Computed values

interstitial H near the interface of Al2O3 on In-terminated InP(001), 6.1 Å into the InP from interface 2, the lower cation-terminated (001) face of InP against Al2O3, bonded to 1 P at charge +1, bonded to 1 In at charge -1 by TASK (remark: one site in one model; its depth differs with its charge; the same calculation in HSE06 missed its lab check) -> transition level above valence band of InP (+1/-1) 1.13 eV